KLiTa₂O₆ (potassium lithium tantalum oxide) [R3]
functional: DFT (PBEsol)
remark: doubtful: the cell is unstable against strain in DFT
elastic constant C11: 148.1 GPa
elastic constant C12: 25.52 GPa
elastic constant C13: 31.82 GPa
elastic constant C33: 213.6 GPa
elastic constant C44: -277.9 GPa

InBN2 [P3m1]
functional: PW91
remark: doubtful: the cell is unstable against strain in DFT
elastic constant C11: -135.5 GPa
elastic constant C12: 465.1 GPa
elastic constant C13: 99.02 GPa
elastic constant C33: 502.3 GPa
elastic constant C44: 43.00 GPa